{"compound": "Li2PuSn3Se6", "space_group": "C2/m", "method": "r2SCAN+rVV10", "volume [Å³ per atom]": 25}
{"compound": "NbW2", "space_group": "I4/mmm", "method": "DFT (r2SCAN)", "energy of formation [eV per atom]": -0.1}
{"compound": "SrCu4F12", "space_group": "Im-3", "method": "DFT (r2SCAN)", "net moment [μB per atom]": 0.0}
{"compound": "LaAgSe2", "space_group": "P212121", "method": "r2SCAN+rVV10", "volume [Å³ per atom]": 27}
{"compound": "ScHf2AlC", "space_group": "P4/mmm", "method": "DFT (r2SCAN)", "mean Bader charge (Sc) [e]": 1.49, "mean Bader charge (Hf) [e]": 1.23, "mean Bader charge (Al) [e]": -1.52, "mean Bader charge (C) [e]": -2.43}
{"compound": "ScPd2Au", "space_group": "Pmmn", "method": "DFT (r2SCAN)", "mean interband ε2 from 800 to 2500 nm": 25}
{"compound": "SrZnSn(PO4)2", "space_group": "P-1", "method": "DFT (r2SCAN)", "electron mass (at 5° from a) [m_e]": 0.88, "electron mass (at 18° from b) [m_e]": 11, "electron mass (at 18° from the normal to the ab plane) [m_e]": 29}
{"compound": "NaTl2PuI6", "space_group": "R3", "method": "r2SCAN+rVV10", "distance to the next valence band of its spin [eV]": 0.15, "distance to the valence top of the other spin [eV]": 0.69}
{"compound": "Au5In2", "space_group": "C2/m", "method": "DFT (r2SCAN)", "absorption of a small sphere in water (400 to 700 nm) [μm²/μm³]": 15, "absorption of a small sphere in water (700 to 1350 nm) [μm²/μm³]": 2.4}
{"compound": "PrCuGe2", "space_group": "Cmcm", "method": "DFT (r2SCAN)", "unscreened plasma energy of free electrons [eV]": 3.62, "least unscreened plasma energy over polarisations [eV]": 2.75, "lowest plasmon [eV]": 15.01, "plasmonic quality −ε1/ε2 at 633 nm": 0.16, "sunlight absorbed by an opaque piece [%]": 40, "daylight through a 10 nm film [%]": 22}
{"compound": "LiNdP4O12", "space_group": "C2/c", "method": "DFT (r2SCAN)", "remark": "4f levels left out", "gap slope with pressure [meV/GPa]": 70.1, "theoretical gap slope with log volume [eV]": -4.01, "theoretical least direct gap slope with log volume [eV]": -3.92, "hydrostatic bulk modulus [GPa]": 57.2}
{"compound": "KMn2VCl8", "space_group": "C2/m", "method": "r2SCAN+U+rVV10", "energy above hull [meV/atom]": 83, "density [g/cm³]": 2.67}